compound, system, theory, remark, result
low-cristobalite SiO₂(101) carrying 4.9 single silanol (≡Si–OH) sites per nm², "etch step (*O)2HfF2 + H2O(g) → (*O)HfF2(OH) + *OH (H2O breaking the Hf-O back bond; once the site has reacted with 1 HF; Hf in place of the reacting Si atom; the site also has a dative bond to *OH), 1.63 nm² supercell", transition-state theory on r2SCAN+rVV10, this method missed its lab check on barriers, log10(r/s⁻¹) for barrier crossing per vacant site from the gas at 1 Torr and 250 °C 2.5; log10(r/s⁻¹) for barrier crossing per vacant site from the gas at 1 Torr and 600 °C 2.4; log₁₀ of the surface reaction rate constant k (s⁻¹) from the adsorbed state at 25 °C -3.0; log₁₀ of the surface reaction rate constant k (s⁻¹) from the adsorbed state at 250 °C 3.6; log₁₀ of the surface reaction rate constant k (s⁻¹) from the adsorbed state at 600 °C 7.1
H-Si(111) surface, "reaction Si2H6(g) + H* → Si2H5* + H2(g) (exchange with a surface group; the molecule's Si atom gives one of its own H atoms to the leaving group, and takes the surface's) at a surface Si atom, 1.15 nm² surface cell", transition-state theory on r2SCAN+rVV10, not checked against measurements, "log10(r/s⁻¹) per free site from the gas at 1 Torr and 400 °C -10.1; log10(r/s⁻¹) per free site from the gas at 1 Torr and 600 °C -6.6; log10(r/s⁻¹) per free site from the gas at 1 Torr and 800 °C -4.4; log10(r/s⁻¹) per free site from the gas at 1 Torr and 1000 °C -2.8; log10 k for the surface reaction of the adsorbed reactant (k in s⁻¹, 400 °C) -1.7"
otherwise H-passivated Si(001)-2×1 surface, "reaction Si3H8(g) → SiH(SiH3)2* + H* (dissociative adsorption; SiH(SiH3)2 goes to the Ge atom and H to the Si atom) at the two atoms of one dimer (bare Si and bare Ge), surface cell area 2.36 nm²", transition-state theory on HSE06-D3(BJ)//r2SCAN+rVV10, r2SCAN+rVV10 missed its lab check on barriers, "log10(rate/s⁻¹) per free site from the gas at 1 Torr, 400 °C 3.9; log10(rate/s⁻¹) per free site from the gas at 1 Torr, 600 °C 3.3; log10(rate/s⁻¹) per free site from the gas at 1 Torr, 800 °C 2.9; log10(rate/s⁻¹) per free site from the gas at 1 Torr, 1000 °C 2.6; log10 k (s⁻¹) for barrier crossing from the adsorbed state, 400 °C 10.0; log10 k (s⁻¹) for barrier crossing from the adsorbed state, 600 °C 10.5"
otherwise H-passivated Ge(001)-2×1 surface, "reaction GeH4(g) → GeH3* + H* (dissociative adsorption) at the two atoms of one dimer (bare Ge and bare Ge), surface cell area 2.56 nm²", transition-state theory on r2SCAN+rVV10, this method missed its lab check on barriers, "log10(rate/s⁻¹) per free site from the gas at 1 Torr, 300 °C 0.8; log10(rate/s⁻¹) per free site from the gas at 1 Torr, 400 °C 1.1; log10(rate/s⁻¹) per free site from the gas at 1 Torr, 500 °C 1.4; log10 k (s⁻¹) for barrier crossing from the adsorbed state, 300 °C 7.5; log10 k (s⁻¹) for barrier crossing from the adsorbed state, 400 °C 8.2; log10 k (s⁻¹) for barrier crossing from the adsorbed state, 500 °C 8.7"
4H-SiC(0001) slab with one OH adsorbed on each top-layer Si atom, "etch step (*C)3Si(OH) + HCl(g) → (*C)2SiCl(OH) + *CH (HCl breaking the Si-C back bond), 0.98 nm² supercell", transition-state theory on HSE06-D3(BJ)//r2SCAN+rVV10 with a ωB97M-V cluster correction, r2SCAN+rVV10 missed its lab check on barriers; on the hexagonally stacked one of this polytype's two terraces, log10(r/s⁻¹) for barrier crossing per vacant site from the gas at 1 Torr and 25 °C -61.3; log10(r/s⁻¹) for barrier crossing per vacant site from the gas at 1 Torr and 250 °C -34.1; log10(r/s⁻¹) for barrier crossing per vacant site from the gas at 1 Torr and 600 °C -19.6; log₁₀ of the surface reaction rate constant k (s⁻¹) from the adsorbed state at 25 °C -56.2; log₁₀ of the surface reaction rate constant k (s⁻¹) from the adsorbed state at 250 °C -27.1; log₁₀ of the surface reaction rate constant k (s⁻¹) from the adsorbed state at 600 °C -11.6
fluorinated m-HfO₂(-111) with 18.3 F/nm², "ligand transfer F* + AlH(CH3)2 → H* + AlF(CH3)2, which hands H to a top Hf atom (originally bonded to 5 F and 3 O), surface unit cell of 1.31 nm²", transition-state theory on RPBE//r2SCAN+rVV10, "r2SCAN+rVV10 missed its lab check on barriers; a lower path may exist; other bonds change too; the products lie above the transition state; the starting site has a lower form; the surface is metastable, as it has a lower form", "log10(rate/s⁻¹) per free site, from the gas at 1 Torr and 350 °C -5.6; log10 k (k in s⁻¹) at 150 °C, starting from the adsorbed state -0.6; log10 k (k in s⁻¹) at 250 °C, starting from the adsorbed state 2.0; log10 k (k in s⁻¹) at 350 °C, starting from the adsorbed state 3.7"
"β-Si₃N₄(0001), surface coverage 6.0 NH₂ nm⁻² and 6.0 NH nm⁻²", "reaction N-H* + SiCl4 → N-SiCl3* + HCl (first ligand exchange), surface cell area 1.50 nm²", transition-state theory on HSE06-D3(BJ)//r2SCAN+rVV10, r2SCAN+rVV10 missed its lab check on barriers; a lower path may exist, "log10(rate/s⁻¹) per free site from the gas at 1 Torr, 200 °C 4.2; log10(rate/s⁻¹) per free site from the gas at 1 Torr, 300 °C 3.6; log10(rate/s⁻¹) per free site from the gas at 1 Torr, 400 °C 3.1; log10 k (s⁻¹) for barrier crossing from the adsorbed state, 100 °C 9.8; log10 k (s⁻¹) for barrier crossing from the adsorbed state, 200 °C 10.4; log10 k (s⁻¹) for barrier crossing from the adsorbed state, 300 °C 10.8"
amorphous InGaZnO₄ with an areal OH density of 6.9 groups/nm², "reaction O-Ti(NMe2)3* + H2O → O-Ti(NMe2)2(OH)* + HNMe2 (co-reactant's ligand exchange; following O-H* + Ti(NMe2)4 → O-Ti(NMe2)3* + HNMe2; the grafted Ti is bonded to two O of the surface), surface cell area 1.16 nm²", transition-state theory on HSE06-D3(BJ)//r2SCAN+rVV10, r2SCAN+rVV10 missed its lab check on barriers; a higher saddle may lie on the way; one patch of a glass that a learned potential made; the products lie above the transition state, "log10(rate/s⁻¹) per free site from the gas at 1 Torr, 200 °C 2.8; log10(rate/s⁻¹) per free site from the gas at 1 Torr, 300 °C 2.6; log10(rate/s⁻¹) per free site from the gas at 1 Torr, 400 °C 2.4; log10 k (s⁻¹) for barrier crossing from the adsorbed state, 100 °C 1.9; log10 k (s⁻¹) for barrier crossing from the adsorbed state, 200 °C 4.0; log10 k (s⁻¹) for barrier crossing from the adsorbed state, 300 °C 5.4"
bare GaAs(110) surface, "reaction AsH3(g) → AsH2* + H* (dissociative adsorption; AsH2 goes to the Ga atom and H to the As atom) at two top atoms that surface each other across a trough (bare Ga and bare As), surface cell area 1.35 nm²", transition-state theory on r2SCAN+rVV10, this method missed its lab check on barriers, "log10(rate/s⁻¹) per free site from the gas at 1 Torr, 400 °C 3.8; log10(rate/s⁻¹) per free site from the gas at 1 Torr, 550 °C 3.6; log10(rate/s⁻¹) per free site from the gas at 1 Torr, 700 °C 3.5; log10 k (s⁻¹) for barrier crossing from the adsorbed state, 400 °C 9.6; log10 k (s⁻¹) for barrier crossing from the adsorbed state, 550 °C 10.1; log10 k (s⁻¹) for barrier crossing from the adsorbed state, 700 °C 10.4"
AlN(10-10) with each surface Al terminated by one F and each surface N by one H, "etch step *AlF + HCl(g) → *AlF-Cl + H (on 1 N) (HCl splitting its H-Cl bond), 0.93 nm² supercell", transition-state theory on RPBE//r2SCAN+rVV10, not checked against measurements; a higher saddle may lie on the way, log10(r/s⁻¹) for barrier crossing per vacant site from the gas at 1 Torr and 25 °C -40.7; log10(r/s⁻¹) for barrier crossing per vacant site from the gas at 1 Torr and 250 °C -22.4; log10(r/s⁻¹) for barrier crossing per vacant site from the gas at 1 Torr and 600 °C -12.5
"Si₀.₇₅Ge₀.₂₅(001)-(2×1), clean surface", "reaction GeH4(g) → GeH3* + H* (dissociative adsorption) at the two atoms of one dimer (bare Si and bare Si), surface cell area 2.41 nm²", transition-state theory on RPBE//r2SCAN+rVV10, r2SCAN+rVV10 missed its lab check on barriers; one random arrangement of the alloy, "log10(rate/s⁻¹) per free site from the gas at 1 Torr, 400 °C -0.3; log10(rate/s⁻¹) per free site from the gas at 1 Torr, 600 °C 0.5; log10(rate/s⁻¹) per free site from the gas at 1 Torr, 800 °C 1.0; log10(rate/s⁻¹) per free site from the gas at 1 Torr, 1000 °C 1.4"